Computed values

orthorhombic FeSiN2 in Pna21, no. 33 / r²SCAN / density 4.49 g/cm³ / energy above competing phases 75 meV/atom / cohesive energy 5.45 eV/atom
hexagonal Ti6Fe7Zn5 in P63/mmc, no. 194 / r²SCAN / density 6.68 g/cm³ / energy above competing phases 20 meV/atom / cohesive energy 4.01 eV/atom / states at Fermi level 0.49 per eV per atom
trigonal Hf12C7N4 in P3m1, no. 156 / r²SCAN / density 12.98 g/cm³ / cohesive energy 7.85 eV/atom / states at Fermi level 0.19 per eV per atom
trigonal Ba2Sc2Se5 in P-3m1, no. 164 / r²SCAN / density 4.72 g/cm³ / energy above competing phases 191 meV/atom / cohesive energy 4.75 eV/atom
orthorhombic Ni2FeSe3 in Pmmn, no. 59 / r2SCAN+rVV10 / density 6.06 g/cm³ / energy above competing phases 58 meV/atom / cohesive energy 4.10 eV/atom / states at Fermi level 0.69 per eV per atom
cubic RhSbTe in P213, no. 198 / r²SCAN / density 8.73 g/cm³ / energy above competing phases -59 meV/atom / cohesive energy 3.97 eV/atom [expt.: RhSbTe (pyrite type): density = 8.96 g/cm³ (298 K, X-ray density)]
rhombohedral HfSnSe3 in R-3, no. 148 / rev-vdW-DF2 / density 6.44 g/cm³ / energy above competing phases 98 meV/atom
tetragonal MgFe2ZnGe2 in P4/nmm, no. 129 / r²SCAN / density 6.30 g/cm³ / energy above competing phases 40 meV/atom / cohesive energy 3.46 eV/atom / states at Fermi level 0.37 per eV per atom
triclinic Sc2MoO5 in P-1, no. 2 / r²SCAN / density 4.75 g/cm³ / energy above competing phases 97 meV/atom / cohesive energy 6.59 eV/atom
orthorhombic Na2CuO2 in Immm, no. 71 / r2SCAN+U / density 3.62 g/cm³
rhombohedral Mg3TeO6 (magnesium orthotellurate) in R3, no. 146 / r2SCAN+rVV10 / density 4.69 g/cm³ / energy above competing phases 6 meV/atom / cohesive energy 4.89 eV/atom [expt.: Mg3TeO6 (rhombohedral Mg3TeO6 type, R-3): density = 4.47 g/cm³ (X-ray density)]
tetragonal GeB2Se5 in I41/a, no. 88 / r2SCAN+rVV10 / density 3.76 g/cm³ / energy above competing phases 58 meV/atom / cohesive energy 3.95 eV/atom
Ta3Te5 in C2/m / r²SCAN / density 8.84 g/cm³ / energy above competing phases 9 meV/atom / cohesive energy 4.82 eV/atom / states at Fermi level 0.36 per eV per atom
orthorhombic Sr3YScAs4 in Pnma, no. 62 / r²SCAN / density 4.35 g/cm³ / energy above competing phases 54 meV/atom / cohesive energy 4.25 eV/atom
Hg2OS in P-1 / r2SCAN+rVV10 / density 8.32 g/cm³ / energy above competing phases 38 meV/atom / cohesive energy 2.38 eV/atom
monoclinic SnOS in P2/m, no. 10 / r2SCAN+rVV10 / density 5.31 g/cm³ / energy above competing phases 72 meV/atom / cohesive energy 4.30 eV/atom [expt.: SnOS (phase not stated): density = 5.31 g/cm³ (experimental, not X-ray)]
orthorhombic K3OsNb2O6(BO3)2 in Amm2, no. 38 / r²SCAN / density 4.56 g/cm³ / energy above competing phases 14 meV/atom / cohesive energy 5.91 eV/atom
tetragonal Hg2SnS4 in P-42m, no. 111 / r2SCAN+rVV10 / density 6.00 g/cm³ / energy above competing phases 65 meV/atom / cohesive energy 2.76 eV/atom
monoclinic Sr2YCoO5 in Cc, no. 9 / r2SCAN+U / density 5.66 g/cm³ / energy above competing phases 25 meV/atom
tetragonal Co2MnAl in P4/mmm, no. 123 / r²SCAN / density 7.12 g/cm³ / energy above competing phases 45 meV/atom / cohesive energy 4.39 eV/atom / states at Fermi level 0.59 per eV per atom
orthorhombic PdOs2O6 in Immm, no. 71 / r²SCAN / density 9.39 g/cm³ / energy above competing phases 40 meV/atom / cohesive energy 5.09 eV/atom
orthorhombic Lu2NiO5 in P212121, no. 19 / r2SCAN+U / density 8.44 g/cm³ / energy above competing phases 37 meV/atom
cubic RbPoO3 in Pm-3m, no. 221 / r²SCAN / density 7.30 g/cm³ / energy above competing phases -19 meV/atom / cohesive energy 3.51 eV/atom / states at Fermi level 0.17 per eV per atom
orthorhombic SiB2O5 in C2221, no. 20 / r2SCAN+rVV10 / density 2.35 g/cm³ / energy above competing phases 46 meV/atom / cohesive energy 6.67 eV/atom